Computed values

Compound; Symmetry; Case; Functional; Remark; Result
Zn3V2O8 (zinc orthovanadate); Cmce; -; HSE06 (on a learned potential's structures, which DFT didn't relax again where its forces were small, with any size correction from that potential's own relaxations, and in HSE06's lattice); -; HSE06 hydrogen interstitial migration energy for three-dimensional diffusion 0.787 eV
CdV2O6; Pbcn; -; HSE06; -; calculated E_g^dir 3.72 eV
PrEu; P-6m2; (10-11) surface plane; r2SCAN; -; specific surface energy 0.67 J/m²
zircon gadolinium vanadate; -; -; HSE06; the magnetic order is undecided; "maximum on-site magnetic moment 6.89 μ_B; J_s 0.00 T; energy by which FM order is favored over the best competing order -1 meV per magnetic atom"
Sc2GeN; P6_3/mmc; -; PBEsol; -; atomic volume 15.0 Å³/atom
chalcopyrite silver aluminum disulfide; -; -; r²SCAN+rVV10; -; compression modulus 73 GPa
Ta2Se; P4/nmm; (001) surface plane; r²SCAN+D4; -; specific surface energy 0.20 J/m²
Hg3O(AsO4); P21/c; -; HSE06; -; calculated band gap 2.63 eV
PtTe; R-3m; (0001) surface; r²SCAN+D4; -; specific surface energy 0.29 J/m²
PbGeF6; P2_1/c; spin-restricted; PBE0; -; "calculated E_g^dir 7.76 eV; theoretical density 5.14 g/cm³"
Mg2Ti3O8; P6_3mc; -; r²SCAN+rVV10; -; E_form -3.28 eV per atom
CrTiNbO6; P4_2nm; -; r²SCAN+U+rVV10; -; "maximum on-site magnetic moment 2.40 μ_B; J_s 0.00 T; energy by which FM order is favored over the best competing order -4 meV per magnetic atom"
Y2Ru2O7; Fd-3m; interstitial B; r2SCAN; -; "E_b of one added B atom 0.29 eV; relaxation volume Ω_rel of an interstitial boron atom 7.6 Å^3; B-induced change in net cell magnetic moment (one atom added) 1 μ_B"
Hg7Cd24GeSe32; P-43m; spin-restricted; r²SCAN+rVV10; -; "theoretical density 6.07 g/cm³; atomization energy per atom 2.57 eV per atom"
Er2HfS5; Pnma; -; HSE06; -; E_form -2.09 eV per atom
Zr2NbC2; C2/m; -; r2SCAN; -; "G-modulus 103 GPa; Young modulus 261 GPa"